Relaxed structures from a DFT study of O on Se's site next to Ta on W's site in WSe2 (P63/mmc); 2H polytype, at the measured lattice

They can include metastable forms, forms that only their symmetry keeps from distorting, and reference structures, such as a clean host or a free molecule. Many lattices were held, and may come from another functional. Learned potentials proposed many of the starting structures, and made any amorphous part.

A supercell with the defect (1 O, 79 Se, 1 Ta and 39 W atoms, charge -1), relaxed in r2SCAN:
120
Lattice="6.564 -11.3692 0 3.282 0 12.96 -11.487 -8.5269 0" pbc="T T T"
Se -3.283 -18.949 1.57
Se -4.924 -16.105 1.568
Se -1.645 -16.108 1.566
Se -6.562 -13.261 1.567
Se -3.291 -13.261 1.567
Se -0.003 -13.263 1.567
Se 3.282 -13.263 1.569
Se -8.204 -10.423 1.57
Se -4.927 -10.43 1.567
Se -1.645 -10.424 1.565
Se 1.64 -10.422 1.567
Se 4.923 -10.422 1.57
Se -6.566 -7.581 1.568
Se -3.283 -7.58 1.567
Se -0.001 -7.578 1.568
Se 3.28 -7.579 1.569
Se -4.923 -4.739 1.567
Se -1.641 -4.738 1.57
Se 1.641 -4.737 1.57
Se -0.001 -1.896 1.571
W -4.923 -17.999 3.239
W -1.64 -18.001 3.238
W -6.565 -15.157 3.236
W -3.285 -15.157 3.236
W -0.001 -15.16 3.233
W -8.204 -12.316 3.24
W -4.925 -12.316 3.244
W -1.645 -12.317 3.236
W 1.64 -12.316 3.235
W 4.923 -12.316 3.24
W -9.846 -9.475 3.239
W -6.565 -9.475 3.239
W -3.287 -9.475 3.234
W -0.003 -9.475 3.234
W 3.282 -9.474 3.238
W -4.924 -6.632 3.237
W -1.643 -6.633 3.238
W 1.64 -6.632 3.24
W -3.285 -3.791 3.237
W 0 -3.79 3.24
Se -3.282 -18.947 4.909
Se -4.925 -16.105 4.907
Se -1.642 -16.104 4.905
Se -6.566 -13.265 4.911
Se -3.284 -13.266 4.907
Se 0.001 -13.266 4.9
Se 3.28 -13.264 4.907
Se -8.206 -10.422 4.909
Se -4.923 -10.419 4.91
Se -1.644 -10.419 4.902
Se 1.638 -10.422 4.906
Se 4.923 -10.42 4.909
Se -6.563 -7.578 4.907
Se -3.284 -7.58 4.906
Se -0.002 -7.581 4.907
Se 3.281 -7.579 4.908
Se -4.926 -4.737 4.906
Se -1.644 -4.738 4.908
Se 1.642 -4.737 4.91
Se 0 -1.894 4.91
Se -1.611 -12.302 7.86
Se -3.285 -15.168 8.042
Se -4.93 -12.32 8.044
Se 1.646 -12.328 8.048
Se -0.005 -9.468 8.049
Se -1.634 -18.002 8.06
Se 3.288 -15.16 8.072
Se 0.014 -15.144 8.054
Se 4.92 -12.319 8.074
Se -6.561 -9.472 8.061
Se -3.26 -9.473 8.055
Se 3.287 -9.475 8.063
Se 6.567 -9.473 8.07
Se -4.912 -6.629 8.072
Se -1.638 -6.63 8.073
Se 1.637 -6.635 8.075
Se 4.923 -6.634 8.073
Se 0.005 -3.79 8.078
Se 3.286 -3.796 8.073
Se 1.643 -0.949 8.074
W -1.63 -16.098 9.717
W 1.643 -16.095 9.736
W 3.272 -13.265 9.738
Ta -3.176 -13.206 9.688
W -0.071 -13.204 9.664
W -1.623 -10.517 9.665
W -4.909 -10.418 9.718
W 1.633 -10.429 9.717
W 4.923 -10.424 9.737
W 8.211 -10.417 9.736
W -6.559 -7.579 9.732
W -3.268 -7.589 9.737
W -0.005 -7.592 9.738
W 3.281 -7.583 9.738
W 6.565 -7.577 9.735
W -1.638 -4.738 9.745
W 1.644 -4.74 9.745
W 4.929 -4.743 9.738
W -0.002 -1.893 9.744
W 3.29 -1.896 9.737
O -1.611 -12.302 10.719
Se -1.63 -17.985 11.396
Se 3.276 -15.154 11.408
Se -3.248 -15.125 11.398
Se -0.027 -15.085 11.374
Se -4.872 -12.309 11.399
Se 1.574 -12.321 11.381
Se 4.912 -12.315 11.408
Se -6.542 -9.476 11.397
Se -3.229 -9.538 11.375
Se -0.035 -9.536 11.381
Se 3.268 -9.484 11.399
Se 6.569 -9.467 11.403
Se -4.918 -6.632 11.401
Se -1.639 -6.643 11.409
Se 1.638 -6.646 11.407
Se 4.931 -6.633 11.404
Se 0.003 -3.789 11.412
Se 3.296 -3.791 11.407
Se 1.65 -0.943 11.404
